Calculated properties

free-standing (111) slab of polar orthorhombic (Pca21) ZrO₂ with 6 cation layers, polar axis c, with 1 × (OH⁻ added on the positive face and H⁺ added on the negative face), doped with 2 Y for Zr and 1 O vacancy per 46 Å² cell, dopants in the outermost cation layer at the polarization's negative face by PBEsol on r²SCAN+rVV10 geometries (remark: not checked against measurements; includes a lasting rearrangement of the host) => energy of solution of cubic bixbyite Y₂O₃ with formation of monoclinic ZrO₂ -0.407 eV per Y